Calculated properties

## FeS4Sc2 in Fd-3m
r2SCAN results
largest spin magnetic moment in an atom-centered sphere: 3.34 μB

## Cl8Mn3Tl2 in C2/m
r2SCAN+U+rVV10 results
largest spin magnetic moment in an atom-centered sphere: 4.48 μB

## Fr2H5Mn in I4mm
r2SCAN results
largest spin magnetic moment in an atom-centered sphere: 2.83 μB

## FeTaO4 in Pnc2
r2SCAN+U results
largest spin magnetic moment in an atom-centered sphere: 4.00 μB
average spin splitting within 1 eV below the valence band maximum: 0.051 eV
mean spin-splitting energy over the first 1 eV of the unoccupied bands: 0.026 eV
energy of the lowest competing magnetic order relative to the lowest altermagnetic order: 1.0 meV per magnetic atom
lab value: FeTaO4 (P42/mnm): ordered moment 2.96 μB (for Fe, 77 K)